First-principles data

Task: estimate the DFT-PBE result for zinc-blende SiGe.
Answer: ΔE relative to Cm 9.33 meV atom⁻¹

Task: estimate the DFT-PBEsol result for BaCoFeAs2 [I-4m2] (+2% biaxial strain parallel to (001), zero out-of-plane strain).
Answer: mean nearest-neighbour (NN) spacing 2.536 Å, shortest Ba–neighbor distance in the first coordination shell 3.401 Å and longest Ba–neighbour distance in the first coordination sphere 3.941 Å

Q: What does DFT-PBEsol give for Mg3SSe2 [I-4m2] (remark: without LO-TO splitting)?
A: The highest-frequency Γ mode without LO–TO splitting is 350 1/cm.

Q: What does DFT-PBE give for rutile SnO2 [P42/mnm]?
A: The B_0 is 172 GPa.
When SnO2 (P42/mnm) is measured, the bulk modulus is 212.3 GPa (rutile).

Q: What does HSE06@PBE give for TaPO5 [C2/c] (ε_biax = -2.4% in the (100) plane)?
A: The calculated smallest direct gap is 5.652 eV.

Task: estimate the DFT-PBE result for CoPtPdMn [Pmmm] (-2.4% uniaxial strain along [010]).
Answer: unit-cell edge length a 3.778 Å, b-axis lattice constant 3.751 Å, c-axis lattice parameter 3.905 Å, density 12.47 g/cm3, mean nearest-neighbour (NN) spacing 2.662 Å and shortest Co–neighbor distance in the first coordination shell 2.662 Å

Task: estimate the DFT-PBEsol result for trirutile-type Li2TiF6 (remark: without LO-TO splitting).
Answer: highest-frequency Γ mode without LO–TO splitting 695 1/cm

Task: estimate the DFT-PBE result for Mn2PAs [Pmn2_1] (ε_biax = -3% in the (001) plane).
Answer: magnetic moment 0.7 μB/atom